Na4BrCl3 in Pm-3m
functional: SOGGA
ΔH<sub>mix</sub> relative to NaBr (Fm-3m) and NaCl (Fm-3m): 9.348 meV/atom

Na2BrCl in P4/mmm
functional: RPA@r2SCAN
ΔH<sub>mix</sub> relative to NaBr (Fm-3m) and NaCl (Fm-3m): 11.33 meV/atom